Simulation summary

* orthorhombic YCd$_2$ [Cmcm]: MACE-MPA-0 (machine-learned potential) energy of formation -0.3 eV/atom
* PuIn2 [Cmmm], +2.25% biaxial strain in the (100) plane: hybrid DFT (HSE06) (remark: not the ground state) density of states within about 0.4 eV of the Fermi level 0.424 states/eV per atom